First-principles data

With r²SCAN (VASP, relaxed, force limit: 0.01), we obtain for wide model 8 of the a-Ti0.50Si0.50/Si interface with S_Si in plane 4 (site 6, 4 Si in the first shell) a segregation energy ΔE_seg vs. bulk of -1.38 eV, a change in n-type Schottky barrier height of -0.429 eV and a dopant-induced volume change of 4.07 Å3.
Calculations on As for Si in the film (site 2, with 4 Co and 2 Si as neighbours) at a contact of amorphous Co0.50Si0.50 on Si, sample 1 with HSE06 with spin–orbit coupling yield a segregation energy ΔE_seg vs. bulk of -0.47 eV and a change in n-type Schottky barrier height of -0.04 eV.
With r²SCAN (our DFT code, on VASP's structure), we obtain for a-Ti0.62(Si,Ge)0.38/Si0.5Ge0.5 (contact sample 4, dopant: S on Ge, plane 3, site 3, NN: 3 Ge, 1 Si) a segregation energy ΔE_seg vs. bulk of -1.12 eV and a change in n-type Schottky barrier height of -0.409 eV.
With r²SCAN (VASP, unrelaxed), we obtain for the Sb-on-Ge defect in atomic layer 3 (site 1, next to 4 Ge atoms) of the Ge/amorphous Ti0.50Ge0.50 junction, sample 2 a segregation energy ΔE_seg vs. bulk of -0.41 eV and a change in n-type Schottky barrier height of -0.512 eV.
Calculations on the As-on-Si defect in atomic layer 4 (site 1, next to 4 Si atoms) of the Si/amorphous Ti0.50Si0.50 junction, sample 14 with r²SCAN (VASP, unrelaxed, k points: 2) yield a segregation energy ΔE_seg vs. bulk of -0.24 eV and a change in n-type Schottky barrier height of -0.532 eV.
Calculations on Se in a void of the film (site 1, with 4 Ti, 2 Ge and 1 Si as neighbours) at a contact of amorphous Ti0.62(Si,Ge)0.38 on Si0.5Ge0.5, sample 4 with HSE06 with spin–orbit coupling yield a segregation energy ΔE_seg vs. bulk of -1.96 eV and a change in n-type Schottky barrier height of 0.061 eV.
With HSE06 with spin–orbit coupling, we obtain for P for Ge in plane 3 (site 3, with 3 Ge and 1 Si as neighbours) at a contact of amorphous Ti0.33(Si,Ge)0.67 on Si0.5Ge0.5, sample 3 a segregation energy ΔE_seg vs. bulk of -0.4 eV and a change in n-type Schottky barrier height of -0.839 eV.
Calculations on Se_Si in the film at the a-Ti0.50Si0.50/Si interface (sample 1, site 1, neighbors: 4 Ti, 1 Si) with HSE06 with spin–orbit coupling yield a segregation energy ΔE_seg vs. bulk of -2.29 eV and a change in n-type Schottky barrier height of -0.003 eV.
Calculations on P for Si in plane 3 (site 1, with 4 Si as neighbours) at a contact of amorphous Ti0.33Si0.67 on Si, sample 3 with r²SCAN (VASP, unrelaxed, k points: 2) yield a segregation energy ΔE_seg vs. bulk of -0.41 eV and a change in n-type Schottky barrier height of -0.810 eV.
Calculations on the In dopant occupying Si site 1 in plane 1 of an amorphous Ti0.50Si0.50 contact to Si (3 Ti and 3 Si nearest neighbors, sample 11) with r²SCAN (VASP, unrelaxed) yield a segregation energy ΔE_seg vs. bulk of -1.47 eV and a change in n-type Schottky barrier height of 0.022 eV.
With r²SCAN (VASP, unrelaxed, k points: 2), we obtain for B for Si in plane 2 (site 1, with 4 Si as neighbours) at a contact of amorphous Ti0.50Si0.50 on Si, sample 14 a segregation energy ΔE_seg vs. bulk of -0.74 eV and a change in n-type Schottky barrier height of 0.180 eV.
With r²SCAN (VASP, unrelaxed, k points: 4, spin orbit: False), we obtain for the Sb-on-Si defect in atomic layer 4 (site 3, next to 4 Si atoms) of the Si/amorphous Ni0.50Si0.50 junction, sample 4 a segregation energy ΔE_seg vs. bulk of -0.59 eV and a change in n-type Schottky barrier height of -1.061 eV.